With hybrid DFT (HSE06), we obtain for OPdRb2Se [Imm2] ([010]–[001] shear strain: +3.6%) a theoretical minimum direct energy gap of 2.798 eV, a total energy per atom referenced to zero strain of 0.564 meV/atom and a shear stress τ of 0.204 GPa. Calculations on CsIrO6Rb2 [Fm-3m] with mBJ yield an absorption edge at α = 10 μm⁻¹ of 1.918 eV, an optical reflectivity at a wavelength of 589 nm of 52.08 %, a real refractive index (589 nm) of 4.728, a k at 589 nm of 2.579, a real refractive index (193 nm) of 2.580 and a k at 193 nm of 0.278.